Computed values

Within r2SCAN, a neutral Pt vacancy (next to 2 Hf and 10 Pt) in HfPt8 (I4/mmm) (27-atom cell) is found to have a mean radial displacement of the defect's first coordination shell (positive outward) of -0.055 angstrom and a maximum atomic displacement in the host lattice of 0.061 angstrom.
A neutral vacant Ir site (Va$_{\mathrm{Ir}}$) (site 3 of 3) in orthorhombic Hf$_{2}$Ir$_{5}$Pt (#55) (32-site supercell) was studied in r2SCAN, where its mean radial displacement of the defect's first coordination shell (positive outward) equals -0.021 angstrom and its maximum atomic displacement in the host lattice equals 0.092 angstrom.
Neutral Ga on the Ag site (Ga$_{\mathrm{Ag}}$) in rhombohedral Ag$_{2}$Ga$_{3}$Al$_{6}$ (#166) (44-site supercell) was studied in r2SCAN, where its mean radial displacement of the defect's first coordination shell (positive outward) equals 0.004 angstrom and its maximum atomic displacement in the host lattice equals 0.027 angstrom.
Within PBEsol, a neutral Te vacancy (site 3 of 4) in CdZn4SeTe4 (Cm) (30-atom cell) is found to have a mean radial displacement of the defect's first coordination shell (positive outward) of -0.389 angstrom and a maximum atomic displacement in the host lattice of 0.888 angstrom.